BiCLa2Mg (P4/mmm), neutral Mg vacancy, 40-atom simulation cell, with respect to the elemental phases
functional: PBEsol
remark: doubtful
formation energy E_f: 0.86 eV